DFT results

Within PBEsol, an O<sub>i</sub><sup>×</sup> center in zinc(II) oxide (ZnO) (F-43m) (periodic cell with 32 atoms) is found to have a largest shift of a host atom of 0.709 Å. A neutral Mo interstitial in W2MoReS8 (Pmm2) (24-atom cell) was studied in PBE+D3(BJ), where its largest shift of a host atom equals 1.172 Å. Within LDA, a N<sub>i</sub><sup>×</sup> center in B2 IrAl (periodic cell with 32 atoms) is found to have a largest shift of a host atom of 0.354 Å. A neutral O interstitial in PbWO4 (C2/c) (24-atom cell) was studied in LDA, where its largest shift of a host atom equals 1.018 Å. A Va<sub>O</sub><sup>×</sup> center (site 2 of 6) in NbZr<sub>3</sub>O<sub>8</sub> (Pmm2) (periodic cell with 24 atoms) was studied in PBE, where its largest shift of a host atom equals 0.118 Å. A B<sub>i</sub><sup>×</sup> center in α-thallium metal (biaxial ε<sub>∥</sub> = -1% on (0001), 36 atoms/cell) was studied in PBE, where its largest shift of a host atom equals 0.073 Å. A neutral O interstitial in CaCN2 (R-3m) (32-atom cell) was studied in PBE, where its largest shift of a host atom equals 0.947 Å. Within PBEsol, an Al<sub>i</sub><sup>×</sup> center in alpha-aluminium fluoride (periodic cell with 32 atoms) is found to have a largest shift of a host atom of 0.284 Å. Within PBE, a neutral O interstitial in rhombohedral Sb (R-3m) (32-atom cell) is found to have a largest shift of a host atom of 0.491 Å. A H<sub>i</sub><sup>×</sup> center in ordered LiTa<sub>0.5</sub>Nb<sub>0.5</sub>O<sub>3</sub> (R3) (periodic cell with 40 atoms) was studied in PBE, where its largest shift of a host atom equals 0.473 Å. Within r2SCAN, a Sn<sub>i</sub><sup>×</sup> center in ordered Si<sub>0.5</sub>Sn<sub>0.375</sub>Ge<sub>0.125</sub> (P-43m) (periodic cell with 32 atoms) is found to have a largest shift of a host atom of 2.701 Å. An O<sub>i</sub><sup>×</sup> center in iron(III) tantalate (FeTaO<sub>4</sub>) (P2<sub>1</sub>/c) (periodic cell with 36 atoms) was studied in PBE, where its largest shift of a host atom equals 0.742 Å. Within PBE, a neutral Mg interstitial in MgZnO2 (P3m1) (32-atom cell) is found to have a largest shift of a host atom of 1.743 Å. A neutral native Au interstitial in potassium tetrachloroaurate(III) (KAuCl₄) (No. 14) (24-atom supercell) was studied in PBE, where its largest shift of a host atom equals 0.400 Å. A H<sub>i</sub><sup>×</sup> center in ferrous iodide (FeI<sub>2</sub>) (P-3m1) (periodic cell with 27 atoms) was studied in rVV10, where its largest shift of a host atom equals 0.334 Å. A La<sub>i</sub><sup>×</sup> center in La<sub>2</sub>MnSb<sub>4</sub> (P-4m2) (periodic cell with 28 atoms) was studied in r2SCAN, where its largest shift of a host atom equals 0.284 Å.